Formula, Space group, System, Method, Remark, Work function φ [eV]
L12 Pd3Cu, -, "(311) surface plane, 11.5-Å-thick slab", r2SCAN, -, 4.9
Fe5Ga, "C2/m, no. 12", "(100) surface plane, 10.3-Å-thick slab", PBEsol, -, 4.2
V2WB6, "P6/mmm, no. 191", "(10-10) surface plane, 13.6-Å-thick slab", PBEsol, -, 5.4
CrRu5Al4, P4/mmm, "(110) surface, 8.4 Å film", AM05, -, 4.6
YFe2GeP, "I4mm, no. 107", "(100) surface plane, 3.9-Å-thick slab", HSE06, doubtful, 3.8
YScAuAg, "P4mm, no. 99", "(110) surface plane, 7.3-Å-thick slab", r2SCAN+SOC, -, 3.4
SbP, P-1, "sheet, 1 layer", LDA, doubtful, 4.7
scandium(I) chloride, "R-3m, no. 166", "isolated sheet, 2-layer", vdW-DF-C09, -, 4.5
Mg4In5Ga, -, "slab model of the (001) surface, thickness t ≈ 14 Å (ordered-cell indices)", HISS, -, 3.9
Zr5TiZn6, Cmmm, "(010) surface, 13.8 Å film", LDA, -, 4.2
Ru4RhAl5, "P4/m, no. 83", "(101) surface plane, 10.8-Å-thick slab", HSE06, -, 4.2
Ca2Cu3O5, "Cmmm, no. 65", "(100) surface plane, 7.7-Å-thick slab", WC, doubtful, 4.6
ScGeSe3, "Cmc21, no. 36", "isolated sheet, 1 monolayer", HSE06, doubtful, 5.7
ZrTi3Te8, "R-3m, no. 166", "isolated sheet, 2-layer", r2SCAN+D3(BJ), -, 5.0
BaMg2AgGa, "I4mm, no. 107", "(100) surface plane, 9.3-Å-thick slab", vdW-DF2, -, 3.5
Co2Pt2NiAl, C2/m, "(010) surface, 7.4 Å film", PBEsol, -, 5.0